Calculated properties

At the HSE06 level, monoclinic NiAu2CuSn4 in C2/m, No. 12 shows a DOS within ~0.2 eV of E_F of 0.276 states/eV per atom.
According to r2SCAN, orthorhombic V4CoNi3Si4 in Pmm2, No. 25 (at 4 GPa) has a longest V bond length in the first coordination shell of 2.969 angstrom and a volume change of -2.046 %.
According to PBEsol, monoclinic CuAgSe3 in C2, No. 5 has a calculated E_gap of 0.00 eV.
According to PBEsol, rhombohedral TaNbRuCo3 in R3m, No. 160 (+0.8% biaxial strain in the (11-20) plane) has an a of 4.761 angstrom, a unit-cell parameter c of 12.07 angstrom, a density ρ of 11.68 g/cm3, a mean NN distance of 2.507 angstrom, a shortest Nb–X distance (X in the first shell) of 2.776 angstrom and a longest Nb bond length in the first coordination shell of 2.966 angstrom.
According to PBEsol, rhombohedral Mg4Au3In in R-3m, No. 166 has a compression modulus of 78 GPa.
At the SevenNet-0 (machine-learned potential) level, monoclinic La4IrO7 in C2/m, No. 12 shows a formation energy of -2.92 eV atom⁻¹.
According to r²SCAN+rVV10, monoclinic AgCu4NiSn2 in Pm, No. 6 (-1% biaxial strain in the (010) plane) has a DOS within ~0.2 eV of E_F of 0.359 states/eV per atom.
According to optB86b-vdW, cubic Pd2MnGa in Fm-3m, No. 225 (at 5 GPa) has a net magnetic moment μ of 1.02 Bohr magnetons per atom.
At the OFR2 level, tetragonal Sr2MgAl7 in P-4m2, No. 115 shows a DOS within ~0.2 eV of E_F of 0.216 states/eV per atom.
At the LDA level, trigonal Ti3SeTe5 in P3m1, No. 156 shows a DOS within ~0.2 eV of E_F of 0.487 states/eV per atom.
At the vdW-DF2 level, tetragonal WAlO4 in I41/a, No. 88 (remark: doubtful: it includes the strain energy of another functional's geometry) shows a formation energy of -2.71 eV atom⁻¹.
According to LDA, tetragonal Nb2Fe3Al in P4/mmm, No. 123 has a DOS within ~0.2 eV of E_F of 0.793 states/eV per atom, a spin polarisation of the electronic states near the Fermi level of 52.87 % and a maximum local spin moment of 0.862 Bohr magnetons.
According to LDA, trigonal Al2TeSe in P-3m1, No. 164 has a calculated direct gap E_g,dir of 1.277 eV.
According to PBEsol, LaTaN2O in Fmmm has a directionally averaged hole effective mass (harmonic mean) of 0.296 m_0.
According to r2SCAN, triclinic LaNa2BiS4 in P-1, No. 2 has a calculated direct gap E_g,dir of 3.008 eV.
At the SCAN+rVV10 level, orthorhombic NiIr5 in Cmmm, No. 65 (+1% biaxial strain in the (001) plane) shows a DOS within ~0.2 eV of E_F of 1.203 states/eV per atom.
According to r2SCAN, Zr2B3 in Cmcm has a formation energy of -0.94 eV atom⁻¹.
According to r²SCAN+SOC, Y2Pt3PdZn2 in P3m1 has a volume of 18.5 Å³ per atom.
At the PET-OMat-S (machine-learned potential) level, orthorhombic BaPdAgBiSb in Pma2, No. 28 (at 3 GPa) shows a volume of 26.0 Å³ per atom.
At the GW (G0W0 from HSE06) level, orthorhombic Mg2SnO4 in Cmc21, No. 36 shows a calculated direct gap E_g,dir of 5.453 eV.
At the PBEsol level, tetragonal CrZr2NbN4 in I-4m2, No. 119 (spins alternating (001) planes) shows a net magnetic moment μ of 0.00 Bohr magnetons per atom.
According to mBEEF, monoclinic KInS2 in C2, No. 5 has a calculated E_gap of 2.98 eV.
At the SCAN level, tetragonal Ni3Ga in I4/mmm, No. 139 (remark: doubtful: it includes the strain energy of another functional's geometry) shows a formation energy of -0.25 eV atom⁻¹.
At the PBEsol+SOC level, tetragonal Pu2Pt2Ge in P4/mbm, No. 127 (remark: not the ground state) shows a net magnetic moment μ of 1.81 Bohr magnetons per atom.
At the PET-OMAD-S (machine-learned potential) level, tetragonal Li8Ag in I4/mmm, No. 139 shows a lowest ω_opt(Γ) (< 0 if imaginary) of 123.3 1/cm.
According to HSE06+D3, C4H4Cl2 in P-1 has a volume of 13.9 Å³ per atom.
According to r²SCAN+rVV10, monoclinic MnRuBr6 in C2/m, No. 12 (-2.4% biaxial strain in the (010) plane, other dimensions held) has a net magnetic moment μ of 0.83 Bohr magnetons per atom.
According to HSEsol+SOC, orthorhombic TaSe2 in Fmm2, No. 42 (-2% biaxial strain in the (010) plane) has a DOS within ~0.2 eV of E_F of 0.485 states/eV per atom and a mean carrier speed at the Fermi energy of 3.946 10⁵ m/s.
According to r2SCAN, SrMoO3 in Imma (+1.6% biaxial strain in the (001) plane) has a volume of 12.7 Å³ per atom.
At the PET-OMat-S (machine-learned potential) level, cubic Ag2IrBr6 in Fm-3m, No. 225 (remark: without LO-TO splitting) shows a highest phonon wavenumber at q = 0 (without LO–TO splitting) of 236 1/cm.
At the PBEsol+SOC level, ZrRuCoGe in F-43m shows a net magnetic moment μ of 0.25 Bohr magnetons per atom.
At the PBEsol level, monoclinic CoCrRhSe4 in Cm, No. 8 (on the lattice of CoTiRhSe4) shows a net magnetic moment μ of 0.40 Bohr magnetons per atom.